When the reaction O-H* + TaCl5 → O-TaCl4* + HCl (first ligand exchange) on hydroxylated monoclinic ZrO2(-111), with 4.5 bridging OH per nm² (1.33 nm² cell) is calculated with r2SCAN+rVV10 (remark: a more strongly bound state lies off this path), the zero-point correction to the adsorption energy before reaction is 0.00 eV. We ran r²SCAN on a vacancy of O next to interstitial H in ZrSiO4 (I41/amd) (charge +1, Cs symmetry) (remark: the H fills the vacancy) and found that its bond length H-Si (at the defect) is 1.524 Å and its net spin moment is 0 μB.